Simulation summary

When Yb4ZrN4 in C2/m (anion: N) is calculated with r²SCAN, the hydrolysis reaction energy ΔE for NH<sub>3</sub> generation is -4.02 eV per H₂O. When KNbN2 in P41212 (anion: N) is calculated with r²SCAN, the hydrolysis reaction energy ΔE for NH<sub>3</sub> generation is -1.28 eV per H₂O. When Sn<sub>3</sub>Cd<sub>5</sub>Ge<sub>2</sub>N<sub>10</sub> in No. 82 (anion: N) is calculated with r²SCAN, the hydrolysis reaction energy ΔE for NH<sub>3</sub> generation is -0.59 eV per H₂O.